Calculated properties

compound, symmetry, system, theory, result
beta-Si3N4, #176, "C-for-N substitution, charge 0, spin 1/2, on the N site with 3 Si at a mean 1.73 Å, about C3h symmetry, nucleus: N with 3 Si at 1.73 Å, 2.85 Å from the atom with the most spin, mean of 3 alike", DD-PBE0 on HSE06 geometries, ¹⁴N Fermi contact hyperfine constant -0.92 MHz; dipolar hyperfine coupling T of ¹⁴N (A∥ = A_iso + 2T) -0.09 MHz; ¹⁴N nuclear quadrupole coupling constant -2.32 MHz; net unpaired spin inside the atomic Voronoi polyhedron -0.001 electrons
wurtzite GaN, -, "Fe interstitial, charge +1, spin 3/2, about C3v symmetry, nucleus: N with 4 Ga at 1.95 to 2.00 Å, 2.47 Å from the atom with the most spin, mean of 3 alike", PBEsol on HSE06 geometries, ¹⁴N Fermi contact hyperfine constant 6.31 MHz; dipolar hyperfine coupling T of ¹⁴N (A∥ = A_iso + 2T) 0.90 MHz; ¹⁴N nuclear quadrupole coupling constant -0.36 MHz; net unpaired spin inside the atomic Voronoi polyhedron 0.040 electrons
wurtzite AlN, -, "pair made of a N vacancy and a C-for-N substitution, charge -1, spin 1/2, about Cs symmetry, nucleus: N with 4 Al at 1.87 to 1.89 Å, 4.49 Å from the atom with the most spin", HSE06, ¹⁴N Fermi contact hyperfine constant 25.0 MHz; dipolar hyperfine coupling T of ¹⁴N (A∥ = A_iso + 2T) 2.44 MHz; ¹⁴N nuclear quadrupole coupling constant -0.09 MHz; net unpaired spin inside the atomic Voronoi polyhedron 0.056 electrons; s-orbital spin population in the atom's PAW sphere 0.008 electrons; p-orbital spin population in the atom's PAW sphere 0.030 electrons